Simulation summary

According to harmonic transition-state theory on r²SCAN+rVV10//rev-vdW-DF2, the reaction CH2C(O)NC* + O* → CHC(O)NC* + OH* on Ru(10-15) (remark: the same calculation in rev-vdW-DF2 missed its lab check on barriers) has a lg(k<sub>f</sub>/s⁻¹) at 200 °C, site-normalised, unit coverages of -2.8, a lg(k<sub>f</sub>/s⁻¹) at 300 °C, site-normalised, unit coverages of 0.0, a lg(k<sub>f</sub>/s⁻¹) at 400 °C, site-normalised, unit coverages of 1.9 and a log10 of the reverse reaction rate per site in s⁻¹ at unit coverages and 300 °C of 4.3.
According to harmonic transition-state theory on r²SCAN+rVV10//rev-vdW-DF2, the decomposition of surface-bound CH<sub>3</sub>C(CH<sub>2</sub>)N to surface-bound CH<sub>3</sub>C(CH)N and hydrogen adatom on Mo(111) (remark: the same calculation in rev-vdW-DF2 missed its lab check on barriers) has a log10 of the forward rate coefficient in s⁻¹ at 200 °C of 11.1, a log10 of the forward rate coefficient in s⁻¹ at 300 °C of 11.5, a log10 of the forward rate coefficient in s⁻¹ at 400 °C of 11.8 and a log10 of the reverse reaction rate per site in s⁻¹ at unit coverages and 300 °C of 4.2.
According to harmonic transition-state theory on RPBE//rev-vdW-DF2, the reaction Rh(PF3)2* → Rh(PF3)* + PF3* on Rh(111) (remark: an earlier saddle may be higher) has a log10 of the forward rate coefficient in s⁻¹ at 200 °C of 11.1, a log10 of the forward rate coefficient in s⁻¹ at 300 °C of 11.3, a log10 of the forward rate coefficient in s⁻¹ at 400 °C of 11.5 and a log10 of the reverse reaction rate per site in s⁻¹ at unit coverages and 300 °C of 11.0.